Simulation summary

At the HSE06 hybrid DFT level, Fe_i in 4H-SiC (remark: a lower state may be missing; this method missed its lab check) shows a maximum stable charge state of 2 e.